Simulation summary

Calculations on Zn<sub>2</sub>CuLa (space group Cmcm) with DFT-PBE yield an energy of formation of -0.30 eV per atom.
With r2SCAN+U, we obtain for NaLiNi2F6 (space group R3) an energy of formation of -2.61 eV per atom.
Calculations on CI<sub>4</sub> (space group I-42m) with r2SCAN+rVV10 yield a net moment of 0.00 μB per atom.
With DFT-PBE, we obtain for Os<sub>3</sub>WTi<sub>2</sub>Si<sub>3</sub> (space group Cm) a net moment of 0.00 μB per atom.
With r2SCAN+U+rVV10, we obtain for MoI<sub>3</sub>Cl<sub>6</sub> (space group R-3) a volume of 30.9 Å³ per atom.
Calculations on K<sub>2</sub>CsP (space group Fm-3m) with the RPA on formation and cohesion (on PBE's orbitals) yield a formation energy by the RPA of -0.29 eV per atom and a cohesive energy by the RPA of 1.72 eV per atom.
In the lab, TlI (Cmcm) shows a band gap of 2.8 eV. With r2SCAN+rVV10, we obtain for TlI (space group Cmcm) a computed band gap of 2.40 eV.
With r2SCAN+U, we obtain for V<sub>2</sub>Cs<sub>2</sub>HBr<sub>5</sub> (space group Amm2) a largest atomic moment of 1.97 μB, a magnetisation of 0.00 T and a lead of parallel spins over the best other order of -121 meV per magnetic atom.
Calculations on In<sub>2</sub>Mg<sub>2</sub>Te<sub>5</sub> (space group P2<sub>1</sub>) with DFT-PBE yield an energy of formation of -0.57 eV per atom.
Calculations on zinc-blende AlAs (space group F-43m) with r2SCAN+rVV10 yield a net moment of 0.00 μB per atom.
In the lab, CoSi2 (Fm-3m) shows a bulk modulus of 158 GPa (298 K, 660 A film on Si(100), from fitted C11 and C12, Brillouin scattering). Calculations on CaF2-type CoSi<sub>2</sub> with DFT-PBE yield a bulk modulus of 181 GPa.
Calculations on ZnCo3O4 (space group P63mc) with r2SCAN+U yield a net moment of 0.00 μB per atom.
With DFT-r2SCAN, we obtain for BeGeB<sub>2</sub>O<sub>6</sub> (space group R-3) a density of 4.32 g/cm³ and a cohesive energy of 5.97 eV/atom.
Calculations on HfCs<sub>2</sub>P<sub>2</sub> (space group Ibam) with DFT-HSE06 yield a computed least direct gap of 1.46 eV.
With r2SCAN+U+rVV10, we obtain for Cr(OH)<sub>2</sub>F·H<sub>2</sub>O (space group P2<sub>1</sub>) a largest atomic moment of 2.42 μB, a magnetisation of 0.00 T and a lead of parallel spins over the best other order of -17 meV per magnetic atom.
Calculations on AlSiTe<sub>3</sub> (space group P-31m) with r2SCAN+rVV10 yield a shear modulus of 18 GPa and a Young's modulus of 46 GPa.